First-principles data

crystal & system & method & net atoms-in-molecules (AIM) charge of the adsorbate [e] & ΔΦ$_{ads}$ [eV] & wavenumber of the stiffest harmonic adsorbate mode [1/cm] \\
\hline
C$_{2}$H$_{5}$ adsorbed on Cl-precovered Rh(111) with 6.0 Cl atoms per nm² & simulation cell of 1.01 nm² in the surface plane & rev-vdW-DF2 & -0.03 & -0.12 & 3051 \\